Calculated properties

rev-vdW-DF2 gives the reaction Al(Me-amd)I* → AlI* + Me-amd* on Al-terminated θ-CuAl2(001) (Me-amd: N,N'-dimethylacetamidinate) an Al-N bond length in the transition state (breaking bond) of 2.68 angstrom, an absolute value of the transition-state imaginary frequency, frozen slab of 43 cm^-1 and a ΔZPE‡ (forward) of 0.00 eV.
rev-vdW-DF2 gives the reaction Al(N(CH3)2)(EtCp)* → Al(EtCp)* + N(CH3)2* on Al/Ni-terminated NiAl(110) an Al-N bond length in the transition state (breaking bond) of 2.91 angstrom, an absolute value of the transition-state imaginary frequency, frozen slab of 113 cm^-1, a q_Bader(ads) at the TS of 0.05 e and a ΔZPE‡ (forward) of -0.01 eV.
rev-vdW-DF2 gives the reaction Al(N(CH3)2)(Cp)* → Al(Cp)* + N(CH3)2* on Al/Sc-terminated Al3Sc(111) an Al-N bond length in the transition state (breaking bond) of 3.00 angstrom, an absolute value of the transition-state imaginary frequency, frozen slab of 92 cm^-1 and a ΔZPE‡ (forward) of -0.06 eV.
rev-vdW-DF2 gives the reaction Al(N(CH3)2)2(Me-amd)* → Al(N(CH3)2)(Me-amd)* + N(CH3)2* on Al-terminated RuAl(100) (Me-amd: N,N'-dimethylacetamidinate) an Al-N bond length in the transition state (breaking bond) of 3.35 angstrom, an absolute value of the transition-state imaginary frequency, frozen slab of 115 cm^-1, a q_Bader(ads) at the TS of -0.76 e and a ΔZPE‡ (forward) of -0.06 eV.
rev-vdW-DF2 gives the transfer of N(CH3)2 from adsorbed Al(N(CH3)2)I to the Al-terminated Al3Ta(110) surface leaving adsorbed AlI an Al-N bond length in the transition state (breaking bond) of 3.00 angstrom, an absolute value of the transition-state imaginary frequency, frozen slab of 187 cm^-1 and a ΔZPE‡ (forward) of -0.04 eV.
rev-vdW-DF2 gives the reaction Al(CH2CHCH2)(N(CH3)2)2* → Al(CH2CHCH2)(N(CH3)2)* + N(CH3)2* on Al/Ir-terminated IrAl(110) an Al-N bond length in the transition state (breaking bond) of 3.62 angstrom, an absolute value of the transition-state imaginary frequency, frozen slab of 52 cm^-1, a q_Bader(ads) at the TS of -0.29 e and a ΔZPE‡ (forward) of -0.07 eV.
rev-vdW-DF2 predicts that the reaction AlH(N(CH3)2)2* → AlH(N(CH3)2)* + N(CH3)2* on Al/Co-terminated CoAl(110) has an Al-N bond length in the transition state (breaking bond) of 2.42 angstrom, an absolute value of the transition-state imaginary frequency, frozen slab of 168 cm^-1, a q_Bader(ads) at the TS of 0.04 e and a ΔZPE‡ (forward) of -0.07 eV.
rev-vdW-DF2 predicts that the elementary step Al(Me-AMD)I* → AlI* + Me-AMD* over the Al–Rh-terminated (110) surface of RhAl (Me-amd: N,N'-dimethylacetamidinate) (remark: DFT didn't follow the whole path) has an Al-N bond length in the transition state (breaking bond) of 2.84 angstrom, an absolute value of the transition-state imaginary frequency, frozen slab of 65 cm^-1, a q_Bader(ads) at the TS of 0.00 e and a ΔZPE‡ (forward) of 0.01 eV.